- TlGaO<sub>2</sub> (space group C2): r2SCAN+rVV10 mean refractive index change per unit pressure 16.31 10⁻³ per GPa, max. AOFM for longitudinal acoustic waves 40.66 10⁻¹⁵ s³/kg, maximum Brillouin figure of merit n⁷p²/(ρv) 1025.7 10⁻⁹ m² s/kg
- YNbO4 (space group P2/c): r2SCAN+rVV10 mean refractive index change per unit pressure 2.12 10⁻³ per GPa, max. stress optical coefficient (SOC) 5.49 per TPa, max. AOFM for longitudinal acoustic waves 1.06 10⁻¹⁵ s³/kg, maximum Brillouin figure of merit n⁷p²/(ρv) 113 10⁻⁹ m² s/kg
- B-Nb2O5 (space group C2/c): r2SCAN+rVV10 mean refractive index change per unit pressure 5.60 10⁻³ per GPa, max. stress optical coefficient (SOC) 14.04 per TPa, max. AOFM for longitudinal acoustic waves 9.27 10⁻¹⁵ s³/kg, maximum Brillouin figure of merit n⁷p²/(ρv) 731 10⁻⁹ m² s/kg
- NH<sub>4</sub>In<sub>8</sub>(PH<sub>4</sub>)I<sub>10</sub> (space group P-4): r2SCAN+rVV10 mean refractive index change per unit pressure 127.17 10⁻³ per GPa, max. AOFM for longitudinal acoustic waves 755.08 10⁻¹⁵ s³/kg, maximum Brillouin figure of merit n⁷p²/(ρv) 5467 10⁻⁹ m² s/kg
- cadmium germanium phosphide chalcopyrite: DFT (r2SCAN) mean refractive index change per unit pressure -16.51 10⁻³ per GPa, max. stress optical coefficient (SOC) 40.37 per TPa, max. AOFM for longitudinal acoustic waves 71.76 10⁻¹⁵ s³/kg, maximum Brillouin figure of merit n⁷p²/(ρv) 442.1 10⁻⁹ m² s/kg
- ordered Cs<sub>0.75</sub>Rb<sub>1.25</sub>SHI (space group R3m): r2SCAN+rVV10 mean refractive index change per unit pressure 75.52 10⁻³ per GPa, max. AOFM for longitudinal acoustic waves 89.00 10⁻¹⁵ s³/kg, maximum Brillouin figure of merit n⁷p²/(ρv) 388.6 10⁻⁹ m² s/kg
- BaMgTe<sub>2</sub>O<sub>7</sub> (space group Ama2): r2SCAN+rVV10 mean refractive index change per unit pressure 5.68 10⁻³ per GPa, max. stress optical coefficient (SOC) 3.15 per TPa, max. AOFM for longitudinal acoustic waves 4.32 10⁻¹⁵ s³/kg, maximum Brillouin figure of merit n⁷p²/(ρv) 141 10⁻⁹ m² s/kg
- DyInI3Cl (space group P21/c): r2SCAN+rVV10 mean refractive index change per unit pressure 94.23 10⁻³ per GPa, max. stress optical coefficient (SOC) 74.42 per TPa, max. AOFM for longitudinal acoustic waves 234.10 10⁻¹⁵ s³/kg, maximum Brillouin figure of merit n⁷p²/(ρv) 2056.8 10⁻⁹ m² s/kg
- ordered Hf<sub>0.5</sub>Zr<sub>0.5</sub>Cl<sub>4</sub> (space group C2): DFT (r2SCAN) mean refractive index change per unit pressure 53.53 10⁻³ per GPa, max. stress optical coefficient (SOC) 14.72 per TPa, max. AOFM for longitudinal acoustic waves 92.14 10⁻¹⁵ s³/kg, maximum Brillouin figure of merit n⁷p²/(ρv) 757.3 10⁻⁹ m² s/kg
- Zn<sub>3</sub>BeAl<sub>8</sub>O<sub>16</sub> (space group P6<sub>3</sub>mc): DFT (r2SCAN) mean refractive index change per unit pressure -1.10 10⁻³ per GPa, max. stress optical coefficient (SOC) 2.13 per TPa, max. AOFM for longitudinal acoustic waves 0.38 10⁻¹⁵ s³/kg, maximum Brillouin figure of merit n⁷p²/(ρv) 1.6 10⁻⁹ m² s/kg
- BaPbV<sub>2</sub>O<sub>7</sub> (space group P2<sub>1</sub>/c): r2SCAN+rVV10 mean refractive index change per unit pressure 15.05 10⁻³ per GPa, max. stress optical coefficient (SOC) 14.57 per TPa, max. AOFM for longitudinal acoustic waves 12.81 10⁻¹⁵ s³/kg, maximum Brillouin figure of merit n⁷p²/(ρv) 400 10⁻⁹ m² s/kg
- TlIn<sub>4</sub>S<sub>5</sub>Br (space group Pmn2<sub>1</sub>): r2SCAN+rVV10 mean refractive index change per unit pressure 25.49 10⁻³ per GPa, max. stress optical coefficient (SOC) 15.79 per TPa, max. AOFM for longitudinal acoustic waves 77.73 10⁻¹⁵ s³/kg, maximum Brillouin figure of merit n⁷p²/(ρv) 1162 10⁻⁹ m² s/kg